We ran transition-state theory on rev-vdW-DF2//r2SCAN+rVV10 on the reaction [C4H9S]* + Ru(tmm)(CO)3 → [C4H9S]Ru(tmm)(CO)2* + CO (Ru(tmm)(CO)3 = tricarbonyl(trimethylenemethane)ruthenium) at a full inhibitor layer of butanethiol (bound by BuSH → C4H9S* + ½ H2; 6.1 per nm²), less one molecule per cell, on clean (110) surface of tungsten (cell footprint 1.48 nm², gas pressure set to 10 Pa) (remark: not checked against measurements; from a constrained structure, not a true saddle; the reference layer relaxed to a lower form; the separated products may be too high; the top may be a constrained point on the way into the layer; with estimated vibrations) and found that its log10 of the net rate per site in s⁻¹, ignoring competing reactions (150 °C) is -26.9, its log10 of the net rate per site in s⁻¹, ignoring competing reactions (250 °C) is -22.1 and its log10 of the net rate per site in s⁻¹, ignoring competing reactions (350 °C) is -18.8.
We ran transition-state theory on rev-vdW-DF2//r2SCAN+rVV10 on tetrakis(dimethylamido)hafnium adsorbed on a full inhibitor layer of (diethylamino)trimethylsilane (bound by SiMe3(NEt2) → SiC7H18N* + ½ H2; 1.9 per nm²), less one molecule per cell, on clean (0001) surface of ruthenium (A = 1.57 nm² per cell) (remark: not checked against measurements; the inhibitors move aside, over an unknown barrier; with estimated vibrations) and found that its Arrhenius activation energy of molecular desorption (250 °C) is 2.89 eV, its log10 of the rate constant of molecular desorption in s⁻¹ (150 °C) is -10.9, its log10 of the rate constant of molecular desorption in s⁻¹ (250 °C) is -4.3 and its log10 of the rate constant of molecular desorption in s⁻¹ (350 °C) is 0.1.
When the reaction Hf(NO3)4 → Hf(NO3)3* + NO3* at a full inhibitor layer of acetic acid (bound by AcOH + OH* → C2H3O2* + H2O; 6.7 per nm²), less one molecule per cell, on a-HfO₂ (6.7 OH/nm²) (A = 1.19 nm² per cell) is calculated with rev-vdW-DF2//r2SCAN+rVV10 (remark: not checked against measurements; an unconfirmed saddle; one patch of a glass that a learned potential made), the transition-state energy (relative to the separated reactants) is 0.73 eV, the activation barrier (from the adsorbed state) is 2.09 eV and the shift of the transition-state energy by the inhibitor (inhibited less uninhibited surface, each at its best site) is 2.49 eV.
When the reaction Ru(tmm)(CO)3 → Ru(tmm)(CO)2* + CO* (Ru(tmm)(CO)3 = tricarbonyl(trimethylenemethane)ruthenium) at a full inhibitor layer of octylphosphonic acid (bound by OctPO3H2 → PC8H18O3* + ½ H2; 5.4 per nm²) on clean (111) surface of copper (A = 1.48 nm² per cell) is calculated with rev-vdW-DF2//r2SCAN+rVV10 (remark: not checked against measurements; a surface atom is drawn up, over an unknown barrier; from a constrained structure, not a true saddle; the inhibitors move aside, over an unknown barrier), the transition-state energy (relative to the separated reactants) is 6.50 eV, the activation barrier (from the adsorbed state) is 6.78 eV and the shift of the transition-state energy by the inhibitor (inhibited less uninhibited surface, each at its best site) is 6.55 eV.
When the reaction O-H* + Al(iBu)3 → O-Al(iBu)2* + isobutane (Al(iBu)3 = triisobutylaluminium) at a full inhibitor layer of (dimethylamino)trimethylsilane (bound by SiMe3(NMe2) + H* → SiC3H9* + C2H7N; 0.7 per nm²) on SiOCH, modeled as methylated amorphous SiO₂ with 2.8 Si-CH₃ and 1.4 OH per nm² (A = 1.45 nm² per cell) is calculated with r2SCAN+rVV10 (remark: one patch of a glass that a learned potential made; the slab may have a lower form), the reacting H-C distance at the transition state is 1.54 Å, the reacting Al-O distance at the transition state is 1.96 Å, the reacting O-H distance at the transition state is 1.16 Å and the reacting Al-C distance at the transition state is 2.13 Å.
When MoOCl4 adsorbed on H-capped silicon (100)-(2×1) surface, one H on each atom of the dimers (cell footprint 1.18 nm², gas pressure set to 10 Pa) is calculated with transition-state theory on rev-vdW-DF2//r2SCAN+rVV10 (remark: not checked against measurements; an electron probably moves on adsorption), the log10 of the equilibrium fractional coverage by the intact molecule, ignoring reactions (250 °C) is -6.4.
We ran r2SCAN+rVV10 on the reaction Ru(tmm)(CO)3 → Ru(tmm)(CO)2* + CO* (Ru(tmm)(CO)3 = tricarbonyl(trimethylenemethane)ruthenium) at a full inhibitor layer of 1,2-ethanedithiol (bound by ethanedithiol → C2H5S2* + ½ H2; 3.4 per nm²) on bare TiN(100) (1.78 nm² cell) (remark: an unconfirmed saddle; the reference layer relaxed to a lower form) and found that its reacting Ru-C distance at the transition state is 2.73 Å and its reacting C-Ti distance at the transition state is 3.16 Å.
We ran transition-state theory on HSE06-D3(BJ)//r2SCAN+rVV10 on MoCl5 adsorbed on a full inhibitor layer of butylphosphonic acid (bound by BuPO3H2 + OH* → PC4H10O3* + H2O; 3.4 per nm²) on amorphous MoO₃ with 4.1 × 10¹⁴ OH/cm² (model of Mo native oxide) (cell footprint 1.46 nm², gas pressure set to 10 Pa) (remark: not checked against measurements; one patch of a glass that a learned potential made; with estimated vibrations) and found that its log10 of the equilibrium fractional coverage by the intact molecule, ignoring reactions (400 °C) is -6.8.
When H2 adsorbed on wurtzite CoO(0001) with 5.7 bridging OH per nm² (a model of cobalt's native oxide), carrying the product of O-H* + RuCpEt(CO)2 → O-RuEt(CO)2* + CpH (1.40 nm² cell) is calculated with HSE06-D3(BJ)//r2SCAN+rVV10 (remark: not checked against measurements), the molecular adsorption energy (negative if bound) is -0.14 eV.
When the reaction Ru(EtCp)2 → C14H17Ru* + H* (by C-H scission; Ru(EtCp)2 = bis(ethylcyclopentadienyl)ruthenium) at a full inhibitor layer of butanethiol (bound by BuSH → C4H9S* + H*; 2.5 per nm²), less one molecule per cell, on TiC(100) (clean surface) (cell footprint 1.21 nm², gas pressure set to 10 Pa) is calculated with transition-state theory on rev-vdW-DF2//r2SCAN+rVV10 (remark: not checked against measurements; an unconfirmed saddle; with estimated vibrations), the Arrhenius activation energy of the reaction from the adsorbed state (250 °C) is 1.97 eV, the log10 of the rate constant of the reaction from the adsorbed state in s⁻¹ (250 °C) is -5.9, the log10 of the reverse rate constant in s⁻¹ (250 °C) is 4.0 and the log10 of the forward rate per site in s⁻¹, ignoring the reverse reaction (250 °C) is -10.7.
We ran transition-state theory on optB88-vdW//r2SCAN+rVV10 on the reaction Mo(PhEt)2 → Mo(PhEt)* + PhEt (Mo(PhEt)2 = bis(ethylbenzene)molybdenum) on a-InGaZnO₄ (6.9 OH/nm²) (cell footprint 1.16 nm², gas pressure set to 10 Pa) (remark: r2SCAN+rVV10 missed its lab check on sticking probabilities; a lower path may exist; crowded by its periodic images; one patch of a glass that a learned potential made; the slab has a lower form) and found that its log10 of the reverse rate constant in s⁻¹ (250 °C) is 1.9 and its log10 of the reaction probability per collision (250 °C) is -4.5.
When the reaction O-H* + MoF6 → O-MoF5* + HF on Si₀.₅Ge₀.₅(100) with OH on each dimer's Si and H on its Ge, on alternate sides of the row (A = 1.22 nm² per cell) is calculated with HSE06-D3(BJ)//r2SCAN+rVV10 (remark: r2SCAN+rVV10 missed its lab check on barriers; one random arrangement of the alloy), the transition-state energy (relative to the separated reactants) is -0.38 eV.
We ran r2SCAN+rVV10 on the reaction Mo(CO)3(cht·H)* + H2 → MoH(CO)3* + cht·H2 on amorphous WO3 with 4.1 OH per nm² (a model of tungsten's native oxide), carrying the product of O-H* + Mo(cht)(CO)3 → O-Mo(CO)3(cht·H)* (A = 1.46 nm² per cell) (remark: not checked against measurements; one patch of a glass that a learned potential made; other bonds change too; the precursor's own reaction is doubtful) and found that its reaction energy (from the separated reactants to the adsorbed products) is -0.32 eV, its reaction energy (from the separated reactants to the separated products) is 0.66 eV and its desorption energy of the gaseous product is 0.98 eV.
When the reaction N-H* + HfCl4 → N-HfCl3* + HCl at a full inhibitor layer of octylphosphonic acid (bound by OctPO3H2 + NH2* → PC8H18O3* + NH3; 4.3 per nm²), less one molecule per cell, on amorphous Si₃N₄ with 4.3×10¹⁴ cm⁻² NH₂ and 4.3×10¹⁴ cm⁻² NH (cell footprint 1.16 nm², gas pressure set to 10 Pa) is calculated with transition-state theory on rev-vdW-DF2//r2SCAN+rVV10 (remark: not checked against measurements; its edge-sharing tetrahedra may be unusually reactive; one patch of a glass that a learned potential made; the reference layer relaxed to a lower form; the slab has a lower form; with estimated vibrations), the log10 of the net rate per site in s⁻¹, ignoring competing reactions (150 °C) is -18.3, the log10 of the net rate per site in s⁻¹, ignoring competing reactions (250 °C) is -15.1 and the log10 of the net rate per site in s⁻¹, ignoring competing reactions (350 °C) is -13.0.
When bis(ethylcyclopentadienyl)ruthenium adsorbed on a full inhibitor layer of aniline (bound by aniline → aniline*; 0.9 per nm²) on Al₂O₃ (amorphous, 7.2 surface F per nm²) (A = 1.11 nm² per cell) is calculated with transition-state theory on rev-vdW-DF2//r2SCAN+rVV10 (remark: not checked against measurements; one patch of a glass that a learned potential made; the slab has a lower form; with estimated vibrations), the Arrhenius activation energy of molecular desorption (250 °C) is 0.67 eV, the log10 of the rate constant of molecular desorption in s⁻¹ (150 °C) is 10.2, the log10 of the rate constant of molecular desorption in s⁻¹ (250 °C) is 11.8 and the log10 of the rate constant of molecular desorption in s⁻¹ (350 °C) is 12.8.
When MoOCl4 adsorbed on NiAl(110) (clean surface) (cell footprint 0.92 nm², gas pressure set to 10 Pa) is calculated with transition-state theory on rev-vdW-DF2//r2SCAN+rVV10 (remark: not checked against measurements), the log10 of the equilibrium fractional coverage by the intact molecule, ignoring reactions (250 °C) is 0.0.
We ran r2SCAN+rVV10 on tetrakis(dimethylamido)hafnium adsorbed on a full inhibitor layer of aniline (bound by aniline → C6H6N* + ½ H2; 3.0 per nm²) on clean (111) surface of rhodium (A = 0.99 nm² per cell) (remark: r2SCAN+rVV10's magnetism here may be an artefact) and found that its shortest distance from the molecule's H to an inhibitor's H is 1.98 Å, its height of the precursor's Hf above the undisturbed layer's top heavy atom is 0.8 Å and its net Bader charge of the adsorbed molecule is 0.00 e.
We ran transition-state theory on optB88-vdW//r2SCAN+rVV10 on the reaction MoO2Br* + H2 → (MoO2Br·H2)* (with its H-H bond parted) on monoclinic ZrO₂(1̄11) terminated by 4.5 bridging OH per nm² and carrying the product of the step O-H* + MoO₂Br₂ → O-MoO₂Br* + HBr (cell footprint 1.33 nm², gas pressure set to 10 Pa) (remark: not checked against measurements; with estimated vibrations) and found that its log10 of the rate constant of the reaction from the adsorbed state in s⁻¹ (250 °C) is -5.8.
When tetrakis(dimethylamido)hafnium adsorbed on a full inhibitor layer of aniline (bound by aniline → C6H6N* + ½ H2; 3.9 per nm²), less one molecule per cell, on Mo(110) with a (2×1) overlayer of 0.5 ML O in threefold hollow sites (A = 1.82 nm² per cell) is calculated with r2SCAN+rVV10 (remark: not checked against measurements), the molecular adsorption energy (negative if bound) is -0.92 eV.